one Al atom on suspended single-layer 1T-SnS2 with a closest-spaced pair of V_S, one per face was studied in r2SCAN+rVV10 (remark: this method missed its lab check), where its Eb at the lowest-energy site, relative to the free atom (positive = bound) equals 3.67 eV, its energy at the penetration transition state, referenced to the free atom equals -1.92 eV, its most favourable site energy per Al atom relative to bulk Al equals 0.06 eV, its transition-state energy for passing through the sheet, relative to bulk Al equals 1.81 eV, its energy change from an adatom on the pristine sheet to the most stable site equals -0.05 eV and its energy at the top of the pass-through path measured from the adatom state on the pristine monolayer equals 1.70 eV.
Within rev-vdW-DF2 on r2SCAN+rVV10 geometries, h-BN monolayer, free-standing, with a 21.8° tilt grain boundary of 5- and 7-membered rings with like-atom B-B bonds, and one Pt atom (remark: the same calculation in r2SCAN+rVV10 missed its lab check) is found to have an Eb at the lowest-energy site, relative to the free atom (positive = bound) of 3.77 eV, an energy at the penetration transition state, referenced to the free atom of -0.45 eV, an energy change from an adatom on the pristine sheet to the most stable site of -1.98 eV and an energy at the top of the pass-through path measured from the adatom state on the pristine monolayer of 1.33 eV.
one Sn atom on a free-standing trigonal-prismatic (1H) WSe2 monolayer missing two adjacent Se atoms from its upper face was studied in rev-vdW-DF2 on r2SCAN+rVV10 geometries (remark: the same calculation in r2SCAN+rVV10 missed its lab check), where its Eb at the lowest-energy site, relative to the free atom (positive = bound) equals 3.23 eV, its energy at the penetration transition state, referenced to the free atom equals 1.77 eV, its energy change from an adatom on the pristine sheet to the most stable site equals -2.25 eV and its energy at the top of the pass-through path measured from the adatom state on the pristine monolayer equals 2.75 eV.
Within rev-vdW-DF2 on r2SCAN+rVV10 geometries, one Pd atom on free-standing monolayer 1T-SnS2 with one S vacancy in the upper face (remark: the same calculation in r2SCAN+rVV10 missed its lab check) is found to have an Eb at the lowest-energy site, relative to the free atom (positive = bound) of 4.25 eV, an energy at the penetration transition state, referenced to the free atom of -2.69 eV, an energy change from an adatom on the pristine sheet to the most stable site of -0.92 eV and an energy at the top of the pass-through path measured from the adatom state on the pristine monolayer of 0.64 eV.
Within RPBE on r2SCAN+rVV10 geometries, one Sc adatom on free-standing graphene containing a V3 triple vacancy (remark: the same calculation in r2SCAN+rVV10 missed its lab check) is found to have an Eb at the lowest-energy site, relative to the free atom (positive = bound) of 5.99 eV, an energy at the penetration transition state, referenced to the free atom of -5.82 eV, an energy change from an adatom on the pristine sheet to the most stable site of -5.13 eV and an energy at the top of the pass-through path measured from the adatom state on the pristine monolayer of -4.96 eV.
Within rev-vdW-DF2 on r2SCAN+rVV10 geometries, one Pb atom on a free-standing trigonal-prismatic (1H) MoS2 monolayer missing two adjacent S atoms from its upper face (remark: the same calculation in r2SCAN+rVV10 missed its lab check) is found to have an Eb at the lowest-energy site, relative to the free atom (positive = bound) of 3.26 eV, an energy at the penetration transition state, referenced to the free atom of 2.92 eV, an energy change from an adatom on the pristine sheet to the most stable site of -2.09 eV and an energy at the top of the pass-through path measured from the adatom state on the pristine monolayer of 4.08 eV.
a single Sr atom on unsupported monolayer hexagonal BN with a six-atom ring hole passivated by 6 H, one per rim atom was studied in HSE06+rVV10 on r2SCAN+rVV10 geometries (remark: the same calculation in r2SCAN+rVV10 missed its lab check), where its Eb at the lowest-energy site, relative to the free atom (positive = bound) equals 0.23 eV, its energy at the penetration transition state, referenced to the free atom equals 1.60 eV, its energy change from an adatom on the pristine sheet to the most stable site equals 0.01 eV and its energy at the top of the pass-through path measured from the adatom state on the pristine monolayer equals 1.83 eV.
Within HSE06+rVV10 on r2SCAN+rVV10 geometries, lone Ga atom on a free-standing 1H-MoS2 sheet, one layer thick, with Nb substituting for one Mo (remark: the same calculation in r2SCAN+rVV10 missed its lab check) is found to have an Eb at the lowest-energy site, relative to the free atom (positive = bound) of 3.53 eV, an energy at the penetration transition state, referenced to the free atom of 2.40 eV, an energy change from an adatom on the pristine sheet to the most stable site of -2.02 eV and an energy at the top of the pass-through path measured from the adatom state on the pristine monolayer of 3.91 eV.
Within r²SCAN, a pair of substitutional Al and Mn atoms on the Cu sublattice of Cu (Fm-3m) (108-site supercell, 3.56 Å apart, on lattice sites 3.57 Å apart, sharing 4 host neighbours) (remark: this method missed its lab check on indium's pairs in Cu and Ag) is found to have a binding energy Eb (positive values indicate an attractive interaction) of 0.022 eV.
one Co atom on free-standing graphene with a four-atom vacancy (one C plus its three nearest neighbours removed) whose 6 rim atoms each carry one H was studied in HSE06+rVV10 on r2SCAN+rVV10 geometries (remark: the same calculation in r2SCAN+rVV10 missed its lab check), where its Eb at the lowest-energy site, relative to the free atom (positive = bound) equals 1.56 eV, its energy at the penetration transition state, referenced to the free atom equals -0.57 eV, its energy change from an adatom on the pristine sheet to the most stable site equals -1.28 eV and its energy at the top of the pass-through path measured from the adatom state on the pristine monolayer equals -0.29 eV.
Within HSE06+rVV10 on r2SCAN+rVV10 geometries, one Ga atom on free-standing monolayer GaSe with one Se vacancy in the upper face (remark: the same calculation in r2SCAN+rVV10 missed its lab check; may not be converged) is found to have an Eb at the lowest-energy site, relative to the free atom (positive = bound) of 2.56 eV, an energy at the penetration transition state, referenced to the free atom of 0.36 eV, an energy change from an adatom on the pristine sheet to the most stable site of -1.75 eV and an energy at the top of the pass-through path measured from the adatom state on the pristine monolayer of 1.17 eV.
single Li atom on freestanding pristine monolayer 1T-HfSe2 was studied in RPBE on r2SCAN+rVV10 geometries (remark: the same calculation in r2SCAN+rVV10 missed its lab check), where its Eb at the lowest-energy site, relative to the free atom (positive = bound) equals 2.44 eV.
Within HSE06+rVV10 on r2SCAN+rVV10 geometries, Cr adatom on a free-standing GaSe monolayer containing a single top-layer Se vacancy (remark: the same calculation in r2SCAN+rVV10 missed its lab check) is found to have an Eb at the lowest-energy site, relative to the free atom (positive = bound) of 2.53 eV and an energy change from an adatom on the pristine sheet to the most stable site of -1.81 eV.
Within r²SCAN, Ti on one Ir site paired with O displaced from the center of a second, vacant Ir site in Ir (Fm-3m) (108-site supercell) (remark: this method missed its lab check on indium's pairs in Cu and Ag; may include binding to the vacancy beside O; the interaction reaches far, so further shells and periodic images may matter) is found to have a binding energy (most stable structure identified, positive for attraction and negative for repulsion) of 0.824 eV.
single-atom Sr on a suspended graphene monolayer with a 21.8° misorientation tilt grain boundary built from pentagons and heptagons was studied in HSE06+rVV10 on r2SCAN+rVV10 geometries (remark: the same calculation in r2SCAN+rVV10 missed its lab check), where its Eb at the lowest-energy site, relative to the free atom (positive = bound) equals 1.91 eV, its energy at the penetration transition state, referenced to the free atom equals 10.49 eV, its energy change from an adatom on the pristine sheet to the most stable site equals -0.90 eV and its energy at the top of the pass-through path measured from the adatom state on the pristine monolayer equals 11.50 eV.
The Ti-O pair (Ti on Al's site and interstitial O) in CuAl2 (I4/mcm) (θ phase structure, 96-site supercell) was studied in RPBE on rescaled r2SCAN geometries (remark: not checked against measurements; the interaction reaches far, so further shells and periodic images may matter), where its binding energy (most stable structure identified, positive for attraction and negative for repulsion) equals 0.092 eV.
one In atom on free-standing pristine graphene was studied in rev-vdW-DF2 on r2SCAN+rVV10 geometries (remark: the same calculation in r2SCAN+rVV10 missed its lab check; may not be converged), where its Eb at the lowest-energy site, relative to the free atom (positive = bound) equals 0.94 eV and its energy at the penetration transition state, referenced to the free atom equals 10.91 eV.
Within r²SCAN, the Al-F pair (Al on Mo's site and F off-centre on a vacant Mo site) in Mo (Im-3m) (108-site supercell) (remark: this method missed its lab check on indium's pairs in Cu and Ag; may include binding to the vacancy beside F) is found to have a binding energy (most stable structure identified, positive for attraction and negative for repulsion) of 0.236 eV.
Cd/1T-PtSe2 monolayer with one upper-face Se monovacancy (one Cd atom, no substrate) was studied in r2SCAN+rVV10 (remark: this method missed its lab check), where its Eb at the lowest-energy site, relative to the free atom (positive = bound) equals 1.54 eV, its energy at the penetration transition state, referenced to the free atom equals 0.44 eV, its most favourable site energy per Cd atom relative to bulk Cd equals -0.21 eV, its transition-state energy for passing through the sheet, relative to bulk Cd equals 1.77 eV, its energy change from an adatom on the pristine sheet to the most stable site equals -1.25 eV and its energy at the top of the pass-through path measured from the adatom state on the pristine monolayer equals 0.73 eV.
Within rev-vdW-DF2 on r2SCAN+rVV10 geometries, one W adatom on free-standing monolayer 1H-MoS2 with two S vacancies, one per face at the closest possible separation, under 2% biaxial tensile strain (remark: the same calculation in r2SCAN+rVV10 missed its lab check) is found to have an Eb at the lowest-energy site, relative to the free atom (positive = bound) of 6.25 eV, an energy at the penetration transition state, referenced to the free atom of -4.16 eV, an energy change from an adatom on the pristine sheet to the most stable site of -1.61 eV and an energy at the top of the pass-through path measured from the adatom state on the pristine monolayer of 0.48 eV.
single Ti atom on freestanding 1H-WSe2 monolayer with one Se vacancy in the top Se layer was studied in RPBE on r2SCAN+rVV10 geometries (remark: the same calculation in r2SCAN+rVV10 missed its lab check), where its Eb at the lowest-energy site, relative to the free atom (positive = bound) equals 4.52 eV, its energy at the penetration transition state, referenced to the free atom equals -0.79 eV, its energy change from an adatom on the pristine sheet to the most stable site equals -3.34 eV and its energy at the top of the pass-through path measured from the adatom state on the pristine monolayer equals 0.40 eV.
Within r2SCAN+rVV10, single Sn atom on freestanding pristine monolayer 1T-HfSe2 (remark: this method missed its lab check; may not be converged) is found to have an Eb at the lowest-energy site, relative to the free atom (positive = bound) of 1.94 eV, an energy at the penetration transition state, referenced to the free atom of 1.56 eV, a most favourable site energy per Sn atom relative to bulk Sn of 1.45 eV and a transition-state energy for passing through the sheet, relative to bulk Sn of 4.95 eV.
one Zn atom on free-standing monolayer 1H-WSe2 with two neighbouring Se vacancies in the upper face was studied in HSE06+rVV10 on r2SCAN+rVV10 geometries (remark: the same calculation in r2SCAN+rVV10 missed its lab check), where its Eb at the lowest-energy site, relative to the free atom (positive = bound) equals 1.13 eV, its energy at the penetration transition state, referenced to the free atom equals 2.13 eV, its energy change from an adatom on the pristine sheet to the most stable site equals -0.91 eV and its energy at the top of the pass-through path measured from the adatom state on the pristine monolayer equals 2.34 eV.
a single Pb adatom on free-standing graphene with a divacancy whose reconstruction gives three five-membered and three seven-membered rings was studied in r2SCAN+rVV10 (remark: this method missed its lab check), where its Eb at the lowest-energy site, relative to the free atom (positive = bound) equals 2.19 eV, its energy at the penetration transition state, referenced to the free atom equals 6.37 eV, its most favourable site energy per Pb atom relative to bulk Pb equals 0.92 eV, its transition-state energy for passing through the sheet, relative to bulk Pb equals 9.47 eV, its energy change from an adatom on the pristine sheet to the most stable site equals -1.71 eV and its energy at the top of the pass-through path measured from the adatom state on the pristine monolayer equals 6.84 eV.
Within RPBE on r2SCAN+rVV10 geometries, one Rh atom on suspended graphene with a C mono-vacancy under 2% tensile biaxial strain (remark: the same calculation in r2SCAN+rVV10 missed its lab check) is found to have an Eb at the lowest-energy site, relative to the free atom (positive = bound) of 7.94 eV, an energy at the penetration transition state, referenced to the free atom of -4.73 eV, an energy change from an adatom on the pristine sheet to the most stable site of -6.83 eV and an energy at the top of the pass-through path measured from the adatom state on the pristine monolayer of -3.62 eV.
The interstitial H-H pair in Al (Fm-3m) (108-site supercell, 4.00 Å apart, sharing no host neighbours, each H beside 4 Al) was studied in PBEsol on rescaled r2SCAN geometries (remark: not checked against measurements; takes r2SCAN's k-mesh correction, which is too large for this functional), where its binding energy Eb (positive values indicate an attractive interaction) equals 0.000 eV.
one Na atom on free-standing monolayer 1H-TaS2 with two S vacancies, one in each face and as close as they can be was studied in rev-vdW-DF2 (remark: the same calculation in r2SCAN+rVV10 missed its lab check), where its Eb at the lowest-energy site, relative to the free atom (positive = bound) equals 2.63 eV, its energy at the penetration transition state, referenced to the free atom equals 0.62 eV, its most favourable site energy per Na atom relative to bulk Na equals -1.61 eV, its transition-state energy for passing through the sheet, relative to bulk Na equals 1.63 eV, its energy change from an adatom on the pristine sheet to the most stable site equals 0.39 eV and its energy at the top of the pass-through path measured from the adatom state on the pristine monolayer equals 3.64 eV.
one Ag atom on free-standing monolayer h-BN with a 21.8° tilt boundary of pentagons and heptagons, with N-N bonds was studied in r2SCAN+rVV10 (remark: this method missed its lab check), where its Eb at the lowest-energy site, relative to the free atom (positive = bound) equals 0.32 eV, its energy at the penetration transition state, referenced to the free atom equals 4.48 eV, its most favourable site energy per Ag atom relative to bulk Ag equals 2.84 eV, its transition-state energy for passing through the sheet, relative to bulk Ag equals 7.65 eV, its energy change from an adatom on the pristine sheet to the most stable site equals -0.03 eV and its energy at the top of the pass-through path measured from the adatom state on the pristine monolayer equals 4.78 eV.
one W atom on suspended single-layer 1T-PtSe2 with a closest-spaced pair of V_Se, one per face was studied in RPBE on r2SCAN+rVV10 geometries (remark: the same calculation in r2SCAN+rVV10 missed its lab check; a lower state that displaces an atom of the sheet isn't counted), where its Eb at the lowest-energy site, relative to the free atom (positive = bound) equals 5.23 eV.
Within rev-vdW-DF2 on r2SCAN+rVV10 geometries, one Ni atom on suspended graphene with a C mono-vacancy under 6% tensile biaxial strain (remark: the same calculation in r2SCAN+rVV10 missed its lab check) is found to have an Eb at the lowest-energy site, relative to the free atom (positive = bound) of 7.65 eV and an energy change from an adatom on the pristine sheet to the most stable site of -5.50 eV.
Within RPBE on r2SCAN+rVV10 geometries, a single Na atom on unsupported monolayer hexagonal BN with one B vacancy at 4% equibiaxial tensile strain (remark: the same calculation in r2SCAN+rVV10 missed its lab check) is found to have an Eb at the lowest-energy site, relative to the free atom (positive = bound) of 3.73 eV, an energy at the penetration transition state, referenced to the free atom of -1.24 eV, an energy change from an adatom on the pristine sheet to the most stable site of -3.76 eV and an energy at the top of the pass-through path measured from the adatom state on the pristine monolayer of -1.27 eV.
Within r2SCAN+rVV10 on rev-vdW-DF2 geometries, one indium atom on free-standing monolayer 1H-TaS2 with oxygen in place of one sulfur of the upper face (remark: this method missed its lab check; noisy, as this method makes the sheet falsely magnetic) is found to have an Eb at the lowest-energy site, relative to the free atom (positive = bound) of 3.30 eV, an energy at the penetration transition state, referenced to the free atom of 1.92 eV, an energy change from an adatom on the pristine sheet to the most stable site of -0.27 eV and an energy at the top of the pass-through path measured from the adatom state on the pristine monolayer of 4.96 eV.